DFT results

Sn₆Mn₆Hf (#191), (101̄1) slab, 8.2 Å thick film; DFT-PBEsol; work function 4.40 eV
PdPtTe₂Se₂ (#7), neutral antisite Pd on the Te sublattice (next to 1 Pd, 2 Pt and 1 Se), supercell of 24 atoms; DFT-r2SCAN; mean radial displacement of the defect's first coordination shell (positive outward) -0.010 Å; maximum change in position of a host atom 0.435 Å